Simulation summary

compound	case	functional	remark	result
heavily C-doped InAlP2 (P-4m2) with 3.12% substitution on the In sublattice (3.4×10²⁰ cm⁻³)	ordered alloy, neutral dopants (periodic supercell), pristine r2SCAN lattice, site symmetry C_s, spin-orbit coupling excluded	TASK on r²SCAN geometries	not checked against measurements; another form is close in energy, and other methods may prefer it	calculated average energy above E_V of the second-lowest majority-spin defect band in the gap 2.18 eV; calculated bottom of the second-lowest majority-spin impurity band in the gap above the valence band edge 1.93 eV; calculated top of the second-lowest majority-spin impurity band in the band gap, measured from the valence-band maximum 2.35 eV; fractional occupancy of the second-lowest impurity band in the band gap, majority spin 0.0 %; localisation on C of the next-to-lowest majority-spin impurity band in the gap 15 %; weight of the second-lowest majority-spin in-gap impurity band on the atoms neighboring C 32 %
Mn-doped InGaZnO4 (R3m, 11.1% of Zn sites substituted, 1.4×10²¹ cm⁻³)	crystalline, Ga and Zn in distinct layers, ordered neutral dopants, lattice constants fixed at pristine r2SCAN values, SOC neglected	TASK on r²SCAN geometries	not checked against measurements; the valence band edge is ill-defined	calculated average energy above E_V of the second-lowest majority-spin defect band in the gap 1.06 eV; calculated bottom of the second-lowest majority-spin impurity band in the gap above the valence band edge 1.00 eV; calculated top of the second-lowest majority-spin impurity band in the band gap, measured from the valence-band maximum 1.12 eV; fractional occupancy of the second-lowest impurity band in the band gap, majority spin 100 %; localisation on Mn of the next-to-lowest majority-spin impurity band in the gap 65 %; weight of the second-lowest majority-spin in-gap impurity band on the atoms neighboring Mn 25 %